First-principles data

According to rev-vdW-DF2, a vacancy of Mo in free-standing monolayer MoS2 (2H) under 2% biaxial compression (remark: such values missed their lab check) has a transition level above valence band (+1/0) of -0.05 eV, a transition level below conduction band (+1/0) of 1.86 eV, a transition level relative to the vacuum level (+1/0) of -6.11 eV, a transition level above valence band (0/-1) of 1.14 eV, a transition level below conduction band (0/-1) of 0.67 eV and a transition level relative to the vacuum level (0/-1) of -4.93 eV.

At the dielectric-dependent range-separated hybrid r2SCAN level, Ti adsorbed on free-standing single-layer 2H-WS2 (remark: such values missed their lab check) shows a transition level above valence band (+2/+1) of 0.47 eV, a transition level below conduction band (+2/+1) of 2.46 eV and a transition level relative to the vacuum level (+2/+1) of -5.96 eV.

According to DD-RSH-CAM + a hydrogenic model with r2SCAN's band mass, a substitutional Cl impurity at the Te site (Cl_{Te}) in rhombohedral Sb2Te3 (on the 3a site with 6 Sb neighbours at a mean 3.17 Å) (remark: an unsure finite-size correction; spin-orbit coupling matters here, and is left out; this method missed its lab check) has a transition level above valence band (+1/0) of 0.28 eV and a transition level below conduction band (+1/0) of 0.00 eV.

At the r2SCAN with HSE06 band edges + a hydrogenic model with r2SCAN's band mass level, an interstitial B atom (B_{i}) in 3C-SiC (F-43m, cubic) (remark: a lower state may be missing) shows a transition level above valence band (+1/0) of 2.19 eV and a transition level below conduction band (+1/0) of 0.04 eV.

At the DD-RSH-CAM level, a substitutional Mo impurity at the Sc site (Mo_{Sc}) in Al7 N8 Sc1 (Cm, monoclinic) (an ordered alloy) (remark: less sure for a partly filled d or f shell) shows a transition level above valence band (+3/+2) of 1.71 eV, a transition level below conduction band (+3/+2) of 4.31 eV, a transition level above valence band (+2/+1) of 2.28 eV, a transition level below conduction band (+2/+1) of 3.74 eV, a transition level above valence band (+1/0) of 4.48 eV and a transition level below conduction band (+1/0) of 1.53 eV.

At the r2SCAN+rVV10 level, In on Sn's site beside a vacancy of S in free-standing monolayer 1T-SnS2 (remark: such values missed their lab check) shows a transition level above valence band (+1/0) of 1.39 eV, a transition level below conduction band (+1/0) of 0.57 eV, a transition level relative to the vacuum level (+1/0) of -5.73 eV, a transition level above valence band (0/-1) of 1.80 eV, a transition level below conduction band (0/-1) of 0.15 eV and a transition level relative to the vacuum level (0/-1) of -5.31 eV.

At the HSE06 on r2SCAN geometries level, an added Co atom in a-SiN:H (H content 20 at.%) (mean over cells' lowest sites) (remark: not checked against measurements; the glass is a bond-switching model; the guest binds to a flaw of the glass in some cells; this method may prefer other sites; charge or spin leaves the guest in some cells; an electronic state is unsure; inside a band) shows a transition level above valence band (+3/+2) of -0.13 eV.

At the r2SCAN with HSE06 band edges level, a substitutional Mo impurity at the Ga site (Mo_{Ga}) in beta-Ga2O3 (C2/m, monoclinic) (on the 4i site with 4 O neighbours at a mean 1.85 Å) (remark: less sure for a partly filled d or f shell; the host's gap may be too narrow) shows a transition level above valence band (+2/+1) of 2.77 eV and a transition level below conduction band (+2/+1) of 1.43 eV.

At the r2SCAN+rVV10 with HSE06 band edges level, interstitial N in zinc-blende InP (F-43m) (remark: a lower state may be missing) shows a transition level above valence band (+1/0) of 0.50 eV and a transition level below conduction band (+1/0) of 0.91 eV.

At the r2SCAN with HSE06 band edges level, a substitutional vanadium impurity at the Si site in sinoite (Si2ON2) (remark: less sure for a partly filled d or f shell; a charge may not be stable; the carriers may be the host's own; the host's gap may be too narrow; this method missed its lab check) shows a transition level above valence band (-1/-2) of 6.43 eV and a transition level below conduction band (-1/-2) of 0.18 eV.

At the DD-RSH-CAM level, a substitutional Hf impurity at the Si site (Hf_{Si}) in alpha-quartz SiO2 (P3_221, trigonal) (remark: spin-orbit coupling matters here, and is left out; less sure for a partly filled d or f shell; a charge may not be stable; the carriers may be the host's own; the host's gap may be too wide) shows a transition level above valence band (+2/+1) of 1.78 eV and a transition level below conduction band (+2/+1) of 9.14 eV.

According to r2SCAN+rVV10 with HSE06 band edges, Fe on B's site in h-BN (P63/mmc) (remark: less sure for a partly filled d or f shell; a charge may not be stable; an unsure finite-size correction; the host's gap may be too narrow; this method missed its lab check) has a transition level above valence band (+2/+1) of 0.05 eV and a transition level below conduction band (+2/+1) of 5.46 eV.

According to DD-RSH-CAM, a substitutional B impurity at the N site (B_{N}) in β-Si3N4 (on the 2c site with 3 Si neighbours at a mean 1.73 Å) has a transition level above valence band (-1/-2) of 5.55 eV and a transition level below conduction band (-1/-2) of 1.33 eV.

According to r2SCAN+rVV10 on r2SCAN geometries, an added Y atom in a-SiN:H (H content 20 at.%) (mean over cells' lowest sites) (remark: not checked against measurements; the glass is a bond-switching model; the guest binds to a flaw of the glass in some cells) has a transition level above valence band (+1/0) of 3.31 eV.

At the r2SCAN with HSE06 band edges level, an interstitial Au atom (Au_{i}) in cubic Y2O3 (remark: a lower state may be missing; spin-orbit coupling matters here, and is left out; less sure for a partly filled d or f shell; the carriers may be the host's own; the host's gap may be too narrow; the guest may have taken a host atom's site) shows a transition level above valence band (+1/-1) of 3.47 eV and a transition level below conduction band (+1/-1) of 2.18 eV.

At the dielectric-dependent range-separated hybrid r2SCAN level, substitutional defect H_Se in an unsupported 1T-PtSe2 sheet one monolayer thick (remark: such values missed their lab check) shows a transition level above valence band (+1/0) of 0.85 eV, a transition level below conduction band (+1/0) of 1.62 eV, a transition level relative to the vacuum level (+1/0) of -5.59 eV, a transition level above valence band (0/-1) of 1.60 eV, a transition level below conduction band (0/-1) of 0.88 eV and a transition level relative to the vacuum level (0/-1) of -4.85 eV.